Simulation summary

Crystal, Symmetry, Functional, Specific isochoric heat capacity cv at T = 298 K [J/(g K)]
BaMg2As2O8, "R-3, rhombohedral", r2SCAN meta-GGA, 0.508
GaCa3P3, "Cmce, orthorhombic", r2SCAN meta-GGA, 0.568
V2Ni2BaO8, "R-3, rhombohedral", r2SCAN+U, 0.502
GaAgGeS4, "I-4, tetragonal", r2SCAN meta-GGA, 0.413
LiN3, "C2/m, monoclinic", r2SCAN meta-GGA, 1.39
orthorhombic perovskite CrScO3, -, r2SCAN+U, 0.630
Zn5SeS4, "I-4m2, tetragonal", r2SCAN meta-GGA, 0.426
Zn7CdSe8, "F-43m, cubic", r2SCAN meta-GGA, 0.316
BiRhTi, "F-43m, cubic", r2SCAN meta-GGA, 0.196
Ba5OS4, "I4, tetragonal", r2SCAN+rVV10, 0.287
K3AuSe2, R-3c, r2SCAN+rVV10, 0.308
stillwellite-type SrBPO5, -, r2SCAN meta-GGA, 0.579